First-principles data

(010) monoclinic Tl₂PdAs₄Se₆S₂ surface [Cm] by r²SCAN+rVV10 → surface energy γ 0.3 J m⁻²
(110) cubic GeClF surface [P2₁3] by r²SCAN → surface energy γ 0.0 J m⁻²
(001) orthorhombic YPS surface [Pnma] by r²SCAN → surface energy γ 0.5 J m⁻²
Zn3BeSe4 [P-43m], (211) surface by r²SCAN → surface energy γ 0.7 J m⁻²